DFT results

Formula & Case & Functional & Remark & Result \\
\hline
elemental silicon-I & hydrogen–indium complex (H_i–In_Si), charge 0, atom: Si with 1 H at 1.49 Å and 3 Si at 2.33 to 2.34 Å, 1.5 Å from the defect & r2SCAN ΔSCF & such values missed their lab check; one k-point can split like atoms by about 0.3 eV; the frozen core may make Si's shifts 10 to 20% too large & Si 2p initial-state CLS vs. defect-free bulk 0.19 eV; final-state term of the Si 2p CLS (referenced to the defect-free bulk) 0.08 eV \\
4H-SiC slab with SiO2-covered polar surfaces & Si atom (bonded to 4 C at 1.78 to 1.89 Å; 2.6 Å from the defect's centre; 3.6 Å into the 4H-SiC from the interface at the C face (000-1) of 4H-SiC) at interstitial C (charge 0; spin moment 2 μB; 6.1 Å into the 4H-SiC from the interface at the C face (000-1) of 4H-SiC) in a stack & PBEsol ΔSCF on HSE06 geometries & atoms' shifts narrowly missed their lab check; one small model of the interface; the frozen core made Si's shifts 12% too large in test molecules & initial-state part of the defect-induced Si 2p BE shift (same atom, with vs. without the defect) -0.42 eV; final-state contribution to the Si 2p core-level shift relative to the same atom without the defect -0.03 eV \\